{"compound": "K3Ti8O17", "space_group": "Cm", "method": "r2SCAN+U shifted to the HSE06 gap", "refractive index in the long-wavelength limit": 2.18, "optical dielectric constant": 4.77, "refractive index at a wavelength of 589 nm": 1.92, "long-wavelength birefringence": 0.220, "optical anisotropy Δn (589 nm)": 0.843, "photon energy at which the direct absorption coefficient reaches 1 μm⁻¹ [eV]": 1.53}
{"compound": "BSeF", "space_group": "P21/m", "method": "r2SCAN+rVV10 shifted to the HSE06 gap", "refractive index in the long-wavelength limit": 2.04, "optical dielectric constant": 4.17, "refractive index at a wavelength of 589 nm": 2.11, "long-wavelength birefringence": 0.434, "optical anisotropy Δn (589 nm)": 0.504, "reciprocal dispersive power": 22}